Computed values

At the r²SCAN+rVV10 level, TaCl₅ adsorbed on amorphous HfO₂ with 6.7 F per nm² (molecular adsorbate, areal density 0.84 nm⁻²) (remark: one small patch, and a learned potential made the glass; the surface is metastable, as it has a lower form) shows a net Bader charge on the adsorbate of 0.02 e and a vacuum level shift on adsorption of -0.29 eV.